First-principles data

[PBEsol] Sc3GaO [Pm-3m], neutral Ga-on-Sc antisite, 40-atom cell, from the pure elements: formation energy = 2.11 eV
[MS-B86bl] sinoite (Si2N2O), Na(Si) center, substitution level 1/12 (remark: doubtful: it includes the strain energy of another functional's geometry): substitution energy = 9.02 eV